DFT results

HSE06 run on orthorhombic TaPt2 in Immm, no. 71 finished: bulk modulus = 280 GPa
SevenNet-l3i5 (machine-learned potential) run on Ca2ZrTiO6 in C2/m finished: bulk modulus = 161 GPa